Computed values

Calculations on Co3RuSi8 (Pm-3m) with AM05 (remark: doubtful: it includes the strain energy of another functional's geometry) yield an energy of mixing from CoSi2 and RuSi2 in the Fm-3m structure of 6.992 meV/atom.

With AM05, we obtain for CoRu3Si8 (Pm-3m, cubic) (remark: doubtful: it includes the strain energy of another functional's geometry) an energy of mixing from CoSi2 and RuSi2 in the Fm-3m structure of -15.32 meV/atom.